Computed values

scission of surface-bound CHCC into surface-bound CH and C2 on Mo(110) by rev-vdW-DF2 (remark: this method missed its lab check) → activation barrier from the adsorbed reactant 0.48 eV
the reaction Ru(CH2CHCH2)2(cod)* → Ru(CH2CHCH2)(CH2CCH2)(cod)* + H* on Ru(0001), cod: 1,5-cyclooctadiene by optB88-vdW//rev-vdW-DF2 (remark: the same calculation in rev-vdW-DF2 missed its lab check; it probably has a faster way to split) → activation barrier from the adsorbed reactant 0.52 eV, energy of the transition state relative to the gas-phase reactant -0.94 eV
dissociation of adsorbed CH₃O into adsorbed HCHO and H on Rh(211) by rev-vdW-DF2 (remark: this method missed its lab check) → activation barrier from the adsorbed reactant 0.63 eV